Calculated properties

compound	symmetry	system	theory	result
TiMn2Te6	C2/m	+4.5% shear strain between [010] and [001]	LDA	density of states N(E) averaged over approximately EF ± 0.2 eV 0.604 states/eV per atom; near-EF spin polarization -46.15 %; largest atomic spin magnetic moment 2.653 Bohr magnetons
ordered PbSi₀.₂₅Ge₀.₇₅	R3m, no. 160	-	PBEsol	density of states N(E) averaged over approximately EF ± 0.2 eV 0.387 states/eV per atom
orthorhombic PdSi	-	uniaxial strain ε = +2.25% along [010]	PBEsol	density of states N(E) averaged over approximately EF ± 0.2 eV 0.224 states/eV per atom; E_strained − E_unstrained 2.090 meV/atom; uniaxial stress (tension positive) 2.179 GPa
TiAuTl₂	P4/mmm, no. 123	-	SCAN+rVV10	density of states N(E) averaged over approximately EF ± 0.2 eV 0.522 states/eV per atom; average band velocity magnitude at EF 4.505 10⁵ m/s